We ran PBEsol + harmonic transition-state theory on rescaled r2SCAN geometries and vibrations on argon hopping between interstitial positions in Ti$_2$AlC (P6$_3$/mmc) (Ar onto Al site with Al pushed out, fastest direction in the (001) plane) (remark: not checked against measurements; one hop wasn't confirmed by a DFT saddle, so a barrier may be higher; a lower path may have been missed; most of the impurity would be trapped at vacancies, so a measured diffusivity would be lower) and found that its base-10 logarithm of the diffusivity D (m²/s) at 100 °C is -15.2, its base-10 logarithm of the diffusivity D (m²/s) at 400 °C is -11.1, its base-10 logarithm of the diffusivity D (m²/s) at 800 °C is -9.2, its diffusion activation energy Q (from the slope of the Arrhenius plot at 400 °C) is 0.68 eV and its log₁₀[D₀/(m² s⁻¹)] at 400 °C is -6.0.
When phosphorus hopping between interstitial positions in zirconium disilicide (Cmcm) (P sitting on an Si site, Si displaced, lowest-diffusivity direction, parallel to [010]) is calculated with r2SCAN+rVV10 + harmonic transition-state theory on rescaled r2SCAN geometries and vibrations (remark: not checked against measurements; one saddle of the network is mostly a move of host atoms, with an assumed prefactor; a lower path may have been missed; most of the impurity would be trapped at vacancies, so a measured diffusivity would be lower), the base-10 logarithm of the diffusivity D (m²/s) at 100 °C is -43.5, the base-10 logarithm of the diffusivity D (m²/s) at 400 °C is -27.2, the base-10 logarithm of the diffusivity D (m²/s) at 800 °C is -19.6, the diffusion activation energy Q (from the slope of the Arrhenius plot at 400 °C) is 2.71 eV and the log₁₀[D₀/(m² s⁻¹)] at 400 °C is -6.9.
When S migration by the interstitial mechanism in WC (P-6m2) (at rest S takes a site of C and pushes that atom out, in the fastest direction, within the (001) plane) is calculated with RPBE + harmonic transition-state theory on rescaled r2SCAN geometries and vibrations (remark: not checked against measurements; the small cell strains the saddle, raising its energy; a lower path may have been missed; most of the impurity would be trapped at vacancies, so a measured diffusivity would be lower), the base-10 logarithm of the diffusivity D (m²/s) at 100 °C is -61.0, the base-10 logarithm of the diffusivity D (m²/s) at 400 °C is -36.8, the base-10 logarithm of the diffusivity D (m²/s) at 800 °C is -25.7, the diffusion activation energy Q (from the slope of the Arrhenius plot at 400 °C) is 4.01 eV and the log₁₀[D₀/(m² s⁻¹)] at 400 °C is -6.8.
When hydrogen hopping between interstitial positions in cobalt monosilicide (P2$_1$3) (tunneling neglected) is calculated with RPBE + harmonic transition-state theory on rescaled r2SCAN geometries and vibrations (remark: not checked against measurements; one hop wasn't confirmed by a DFT saddle, so a barrier may be higher), the base-10 logarithm of the diffusivity D (m²/s) at 100 °C is -17.9, the base-10 logarithm of the diffusivity D (m²/s) at 400 °C is -12.5, the base-10 logarithm of the diffusivity D (m²/s) at 800 °C is -10.0, the diffusion activation energy Q (from the slope of the Arrhenius plot at 400 °C) is 0.90 eV and the log₁₀[D₀/(m² s⁻¹)] at 400 °C is -5.8.
When phosphorus hopping between interstitial positions in dititanium nitride (P4$_2$/mnm) (stable site: P in place of N, N pushed out, slowest path inside the (001) plane) is calculated with r2SCAN + harmonic transition-state theory (remark: not checked against measurements; the lowest interstitial has a host atom off its site, which may take a high barrier to reach; in the undisturbed crystal it would dissolve less, bind to vacancies more strongly and perhaps move faster; one saddle of the network is mostly a move of host atoms, with an assumed prefactor; a lower path may have been missed; reaching this path from the most stable site may cost more), the base-10 logarithm of the diffusivity D (m²/s) at 100 °C is -45.0, the base-10 logarithm of the diffusivity D (m²/s) at 400 °C is -27.9, the base-10 logarithm of the diffusivity D (m²/s) at 800 °C is -20.1, the diffusion activation energy Q (from the slope of the Arrhenius plot at 400 °C) is 2.83 eV and the log₁₀[D₀/(m² s⁻¹)] at 400 °C is -6.8.
When phosphorus hopping between interstitial positions in cobalt (P6$_3$/mmc) (spin-polarized (FM), slow axis, [001]) is calculated with RPBE + harmonic transition-state theory (remark: not checked against measurements; most of the impurity would be trapped at vacancies, so a measured diffusivity would be lower), the base-10 logarithm of the diffusivity D (m²/s) at 100 °C is -16.2, the base-10 logarithm of the diffusivity D (m²/s) at 400 °C is -12.0, the base-10 logarithm of the diffusivity D (m²/s) at 800 °C is -10.0, the diffusion activation energy Q (from the slope of the Arrhenius plot at 400 °C) is 0.71 eV and the log₁₀[D₀/(m² s⁻¹)] at 400 °C is -6.6.
When fluorine hopping between interstitial positions in Ta$_5$N$_6$ (P6$_3$/mcm) (along the [001] axis of maximum diffusivity) is calculated with r2SCAN + harmonic transition-state theory (remark: not checked against measurements; the real crystal is probably full of vacancies, unlike this ideal one; one saddle of the network is mostly a move of host atoms, with an assumed prefactor; most of the impurity would be trapped at vacancies, so a measured diffusivity would be lower), the base-10 logarithm of the diffusivity D (m²/s) at 100 °C is -40.1, the base-10 logarithm of the diffusivity D (m²/s) at 400 °C is -25.3, the base-10 logarithm of the diffusivity D (m²/s) at 800 °C is -18.4, the diffusion activation energy Q (from the slope of the Arrhenius plot at 400 °C) is 2.46 eV and the log₁₀[D₀/(m² s⁻¹)] at 400 °C is -6.9.
When helium hopping between interstitial positions in titanium monosilicide (Pnma) (slowest direction, parallel to [001]) is calculated with r2SCAN+rVV10 + harmonic transition-state theory on rescaled r2SCAN geometries and vibrations (remark: not checked against measurements), the base-10 logarithm of the diffusivity D (m²/s) at 100 °C is -20.9, the base-10 logarithm of the diffusivity D (m²/s) at 400 °C is -14.5, the base-10 logarithm of the diffusivity D (m²/s) at 800 °C is -11.6, the diffusion activation energy Q (from the slope of the Arrhenius plot at 400 °C) is 1.06 eV and the log₁₀[D₀/(m² s⁻¹)] at 400 °C is -6.6.
When phosphorus hopping between interstitial positions in Ru$_2$Al$_3$ (I4/mmm) (slowest direction, parallel to [001]) is calculated with r2SCAN + harmonic transition-state theory (remark: not checked against measurements; most of the impurity would be trapped at vacancies, so a measured diffusivity would be lower), the base-10 logarithm of the diffusivity D (m²/s) at 100 °C is -37.9, the base-10 logarithm of the diffusivity D (m²/s) at 400 °C is -23.4, the base-10 logarithm of the diffusivity D (m²/s) at 800 °C is -16.8, the diffusion activation energy Q (from the slope of the Arrhenius plot at 400 °C) is 2.40 eV and the log₁₀[D₀/(m² s⁻¹)] at 400 °C is -5.5.
When chlorine hopping between interstitial positions in gold (Fm$\bar{3}$m) is calculated with r2SCAN+rVV10 + harmonic transition-state theory on rescaled r2SCAN geometries and vibrations (remark: not checked against measurements; the small cell strains the interstitial, raising its energy; the small cell strains the saddle, raising its energy; the barrier differs much at the rougher settings that chose the path; most of the impurity would be trapped at vacancies, so a measured diffusivity would be lower), the base-10 logarithm of the diffusivity D (m²/s) at 100 °C is -11.0, the base-10 logarithm of the diffusivity D (m²/s) at 400 °C is -8.8, the base-10 logarithm of the diffusivity D (m²/s) at 800 °C is -7.7, the diffusion activation energy Q (from the slope of the Arrhenius plot at 400 °C) is 0.37 eV and the log₁₀[D₀/(m² s⁻¹)] at 400 °C is -6.0.
When sulfur hopping between interstitial positions in ruthenium dioxide (P4$_2$/mnm) (direction of slowest transport, nearly the same in all directions) is calculated with RPBE + harmonic transition-state theory on rescaled r2SCAN geometries and vibrations (remark: not checked against measurements; run without spin, though r2SCAN would give the crystal moments; a lower path may have been missed; most of the impurity would be trapped at vacancies, so a measured diffusivity would be lower), the base-10 logarithm of the diffusivity D (m²/s) at 100 °C is -24.3, the base-10 logarithm of the diffusivity D (m²/s) at 400 °C is -16.2, the base-10 logarithm of the diffusivity D (m²/s) at 800 °C is -12.4, the diffusion activation energy Q (from the slope of the Arrhenius plot at 400 °C) is 1.35 eV and the log₁₀[D₀/(m² s⁻¹)] at 400 °C is -6.1.
When carbon hopping between interstitial positions in Ta$_4$N$_3$ (I4/mmm) (C onto N site with N pushed out, fastest direction in the (001) plane) is calculated with PBEsol + harmonic transition-state theory on rescaled r2SCAN geometries and vibrations (remark: not checked against measurements; a lower path may have been missed), the base-10 logarithm of the diffusivity D (m²/s) at 100 °C is -64.7, the base-10 logarithm of the diffusivity D (m²/s) at 400 °C is -38.2, the base-10 logarithm of the diffusivity D (m²/s) at 800 °C is -25.9, the diffusion activation energy Q (from the slope of the Arrhenius plot at 400 °C) is 4.41 eV and the log₁₀[D₀/(m² s⁻¹)] at 400 °C is -5.2.
We ran r2SCAN + harmonic transition-state theory on N migration by the interstitial mechanism in WSi2 (I4/mmm) (in the slowest direction, along [001]) (remark: not checked against measurements) and found that its base-10 logarithm of the diffusivity D (m²/s) at 100 °C is -25.6, its base-10 logarithm of the diffusivity D (m²/s) at 400 °C is -16.3, its base-10 logarithm of the diffusivity D (m²/s) at 800 °C is -12.0, its diffusion activation energy Q (from the slope of the Arrhenius plot at 400 °C) is 1.55 eV and its log₁₀[D₀/(m² s⁻¹)] at 400 °C is -4.7.
We ran r2SCAN + harmonic transition-state theory on fluorine hopping between interstitial positions in tantalum hemicarbide (P$\bar{3}$m1) (direction of maximum diffusivity, which lies in the (001) plane) (remark: not checked against measurements; one saddle of the network is mostly a move of host atoms, with an assumed prefactor) and found that its base-10 logarithm of the diffusivity D (m²/s) at 100 °C is -30.3, its base-10 logarithm of the diffusivity D (m²/s) at 400 °C is -19.6, its base-10 logarithm of the diffusivity D (m²/s) at 800 °C is -14.6, its diffusion activation energy Q (from the slope of the Arrhenius plot at 400 °C) is 1.79 eV and its log₁₀[D₀/(m² s⁻¹)] at 400 °C is -6.2.
We ran RPBE + harmonic transition-state theory on rescaled r2SCAN geometries and vibrations on iodine hopping between interstitial positions in palladium (Fm$\bar{3}$m) (remark: not checked against measurements; run without spin, though r2SCAN would give the crystal moments; the small cell strains the interstitial, raising its energy; the small cell strains the saddle, raising its energy; one saddle of the network is mostly a move of host atoms, with an assumed prefactor; most of the impurity would be trapped at vacancies, so a measured diffusivity would be lower) and found that its base-10 logarithm of the diffusivity D (m²/s) at 100 °C is -12.9, its base-10 logarithm of the diffusivity D (m²/s) at 400 °C is -9.8, its base-10 logarithm of the diffusivity D (m²/s) at 800 °C is -8.5, its diffusion activation energy Q (from the slope of the Arrhenius plot at 400 °C) is 0.50 eV and its log₁₀[D₀/(m² s⁻¹)] at 400 °C is -6.1.
When boron hopping between interstitial positions in palladium silicide (P$\bar{6}$2m) (approximately isotropic, value for the fastest direction) is calculated with RPBE + harmonic transition-state theory on rescaled r2SCAN geometries and vibrations (remark: not checked against measurements), the base-10 logarithm of the diffusivity D (m²/s) at 100 °C is -20.9, the base-10 logarithm of the diffusivity D (m²/s) at 400 °C is -14.4, the base-10 logarithm of the diffusivity D (m²/s) at 800 °C is -11.5, the diffusion activation energy Q (from the slope of the Arrhenius plot at 400 °C) is 1.07 eV and the log₁₀[D₀/(m² s⁻¹)] at 400 °C is -6.5.